YCo2P2 (space group I4/mmm) was studied in LDA (VWN), where its density of states within about 0.2 eV of the Fermi energy equals 0.567 states/eV per atom, its spin polarisation of the electronic states near the Fermi level equals -17.44 % and its largest local spin magnetic moment μ_spin equals 0.598 Bohr magnetons.
Within mBEEF, Zr2Ag3 (space group P4/nmm) (under biaxial strain of +2% in the (100) plane, other dimensions fixed) is found to have a density of states within about 0.2 eV of the Fermi energy of 0.600 states/eV per atom.
Y2LiSi2 (space group P4/mbm) (at the lattice parameters of Y2IrSi2) was studied in r2SCAN-L (remark: doubtful), where its density of states within about 0.2 eV of the Fermi energy equals 0.466 states/eV per atom.
Within DFT-HSE06, PtPdSi (space group F-43m) is found to have a density of states within about 0.2 eV of the Fermi energy of 0.379 states/eV per atom and an average v_F of 7.505 10⁵ m/s.
HfZr2TaN4 (space group P2/m) was studied in rMS-RPBEl, where its density of states within about 0.2 eV of the Fermi energy equals 0.345 states/eV per atom.
CsCl-type ruthenium aluminide (+0.5% biaxial strain parallel to (110)) was studied in DFT-HSE06, where its density of states within about 0.2 eV of the Fermi energy equals 0.637 states/eV per atom and its average v_F equals 6.656 10⁵ m/s.
TiTaHfRu3 (space group P3m1) was studied in r2SCAN+SOC, where its density of states within about 0.2 eV of the Fermi energy equals 0.565 states/eV per atom.
Within rVV10, BiCu2Sn4 (space group R-3m) (remark: doubtful) is found to have a density of states within about 0.2 eV of the Fermi energy of 0.447 states/eV per atom.